Simulation summary

TaNb$_{2}$Au$_{6}$ [R$\bar{3}$m, rhombohedral] (under 4 GPa) was studied in PET-MAD-S 1.6 (machine-learned potential), where its average volume per atom equals 16.8 A^3/atom.